First-principles data

We ran PBE0 on InGaAl3As3Sb2 in No. 21 (remark: doubtful: it includes the strain energy of another functional's geometry) and found that its formation energy referenced to the I-4m2 phases of Ga2Al3As3Sb2 and In2Al3As3Sb2 is 0.089 meV per atom.